Calculated properties

HSE06 hybrid DFT predicts that the (001) surface of Co3Se4 [C2/m] (15.8 Å film) has a highest spin magnetic moment among all atomic sites of 2.109 μ_B. BLYP predicts that a (0001)-oriented surface of geikielite (magnesium metatitanate) [R-3] (18.5 Å thick film) has an EA of 2.23 eV. DFT (PBEsol) gives rhombohedral AuMg [R-3m] a ρλ product along [001] of 8.718 10⁻¹⁶ Ω m². r2SCAN+D3(BJ) predicts that an ultrathin sheet of monoclinic Nb2SeS3Br4 [Cm] (3 ML) (remark: doubtful) has a directionally averaged hole effective mass (harmonic mean) of 3.033 m_e. PBE+D3(BJ) gives an arsenic-on-selenium substitution (As_Se) (next to 3 Hf) in trigonal HfTiSe2Te2 [P3m1] (doped with 12.5% arsenic) an a-axis lattice constant of 3.678 Å, a lattice parameter c of 12.51 Å, a mean dopant–neighbour distance over the 3 closest atoms of 2.617 Å and a per-atom volume change ΔV/V0 of -1.053 %. DFT-LDA gives an ultrathin sheet of triclinic MnReS4 [P-1] (2 ML) (remark: doubtful) an EA of 4.92 eV. DFT (PBEsol) gives an orthorhombic lanthanum scandate(001) slab [Pnma] (11.3 Å thick film) an EA of 1.93 eV. DFT (PBE) gives a tetragonal V2FePd(110) slab [P4/mmm] (7.6 Å thick film) (remark: doubtful) a density of states N(E) averaged over approximately EF ± 0.2 eV of 1.110 states/eV per atom. DFT (PBEsol) gives the (100) surface of In2GaAs3 [I-4m2] (4.2 Å film) an E_vac − E_VBM of 5.06 eV. PET-OMat-S (machine-learned potential) predicts that Re2Ni4GaAl [C2/m] has an E_form of -0.02 eV per atom. DFT (PBEsol) predicts that a tetragonal CuAl4(001) slab [I4/m] (5.9 Å thick film) has an average nearest-neighbor distance ⟨dNN⟩ of 2.634 Å, a distance between the top and bottom atomic planes of the slab of 4.239 Å and a separation of the closest pair of atoms of 2.539 Å. rSCAN predicts that tetragonal Sr2TiSnO6 [P4/mmm] has a theoretical VBM–CBM gap of 3.28 eV. DFT (PBEsol) gives hexagonal Pd6Si2Ge [P-6] a crystallographic density Dx of 9.976 g/cc, an average nearest-neighbor distance ⟨dNN⟩ of 2.476 Å, an a-axis lattice constant of 6.538 Å, a lattice parameter c of 3.450 Å, a mean Ge–neighbor distance (9 nearest neighbors) of 2.639 Å and a mean Si–neighbor distance (9 nearest neighbors) of 2.503 Å. r2SCAN meta-GGA predicts that a neutral As vacancy in zinc-blende GaAs [F-43m] (32-atom cell) (remark: doubtful) has a M_tot per cell of 0.333 μ_B and a highest spin magnetic moment among all atomic sites of 0.022 μ_B. MACE-MPA-0 (machine-learned potential) gives a neutral silicon vacancy (V_Si) (site 9 of 11) in monoclinic GeSi11 [Cm] (36-site supercell, μ_Si at the Si-rich limit) an E_form of 2.75 eV. PET-OMat-S (machine-learned potential) gives a neutral Te vacancy (next to 1 Bi and 2 Sb) in a sheet of BiSbSeTe2 (20-atom cell, from the pure elements) an E_form of 1.53 eV.